Simulation summary

orthorhombic TlRbF2 (space group Amm2), (1+1) SL | r2SCAN+rVV10 | volumetric mass density 6.229 g/cm³ | average distance from each atom to its closest neighbor 2.562 Å | a 3.989 Å | b 3.698 Å | c 11.85 Å | average distance from Tl to its 5 nearest neighbors 2.661 Å